crystal, symmetry, theory, theoretical band gap [eV]
AgAuBr4, "C2/c, No. 15", HSE06, 1.34